Simulation summary

According to PBEsol, the (112)[1-10] symmetric tilt grain boundary in C11b MoSi2 (pulled along its normal at 0 K with the lateral lattice held, 42-site bicrystal 4.5 Å across at its narrowest with boundaries 14 Å apart) (remark: not checked against measurements) has a change in the ideal tensile strength from the perfect crystal's (that being pulled the same way in its smallest cell) of -26.1 %.
According to r2SCAN, the Σ3 (112)/[11̄0] symmetric tilt boundary in body-centred cubic W (pulled along its normal at 0 K with the lateral lattice held, 20-site bicrystal 2.7 Å across at its narrowest with boundaries 13 Å apart) (remark: not checked against measurements; too small to tell from the scatter between runs) has a change in the ideal tensile strength from the perfect crystal's (that being pulled the same way in its smallest cell) of -4.3 %.
At the PBEsol level, the Σ = 3 [11̄0] symmetric tilt boundary on (112) in face-centered cubic Ir (pulled along its normal at 0 K with the lateral lattice held, 32-site bicrystal 2.7 Å across at its narrowest with boundaries 13 Å apart) (remark: not checked against measurements) shows a change in the ideal tensile strength from the perfect crystal's (that being pulled the same way in its smallest cell) of -25.9 %.
According to PBEsol, the Σ3 (111)[1-10] symmetric tilt grain boundary in L12 Al3Sc (pulled along its normal at 0 K with the lateral lattice held, 40-site bicrystal 5.8 Å across at its narrowest with boundaries 12 Å apart) (remark: not checked against measurements; too small to tell from the scatter between runs) has a change in the ideal tensile strength from the perfect crystal's (that being pulled the same way in its smallest cell) of -8.8 %.